Computed values

## Nb4Ni3P8 in P-4m2
DFT (PBE) results
mean atomic volume: 14 Å³/atom

## β-silicon nitride in P6_3/m, uniaxial [1-100] strain of -1%
DFT (r2SCAN) results
conduction-band effective mass: 0.49 m0
measured: Si3N4 (amorphous): electron mass 0.5 m_e (film, approximate value)

## TiSi3O8 in P3m1, biaxial ε∥ = +1.5%, (10-10) plane
DFT (PBEsol) results
mean atomic volume: 19 Å³/atom

## Sb2AlFeO6 in Pmm2
DFT (PBEsol) results
remark: not the ground state
net magnetic moment μ: 0.5 Bohr magnetons per atom

## TiSnPb2O6 in Pmm2
SevenNet-0 (machine-learned potential) results
remark: without LO-TO splitting
highest phonon wavenumber at q = 0 (without LO–TO splitting): 682 cm⁻¹

## Sr2SnTiO6 in Fm-3m
hybrid DFT (HSE06) results
computed bandgap energy: 4.9 eV

## tetragonal BiOCl in P4/nmm, +2% uniaxial strain along [001]
HSE06@PBE results
computed bandgap energy: 3.6 eV
measured: unstrained BiOCl (P4/nmm): band gap 3.2 eV (indirect)

## L12 Ni3Pt
DFT (r2SCAN) results
remark: without LO-TO splitting
highest phonon wavenumber at q = 0 (without LO–TO splitting): 258 cm⁻¹

## GeSc2SeTe3 in Imm2
DFT (r2SCAN) results
computed bandgap energy: 0.4 eV

## MoW2S6, two-dimensional structure, εyy = +2.4%, other strain components zero, y in-plane and ⊥ shortest lattice vector
GFN1-xTB (tight binding) results
computed bandgap energy: 1.6 eV

## ZrTiMo4N6 in P-3m1, +2.25% biaxial strain in the (0001) plane
DFT (PBEsol) results
a: 2.928 angstrom
lattice constant c: 16.80 angstrom
ρ: 8.077 g/cm³
average nearest-neighbor distance: 2.175 angstrom
shortest Ti–X distance (X in the first shell): 2.142 angstrom
longest Ti–X distance (X = first-shell neighbor): 2.142 angstrom

## Bi2Sb4Te9, two-dimensional structure, biaxially strained in plane by +2%
HSE06@PBE results
ionisation energy: 5.4 eV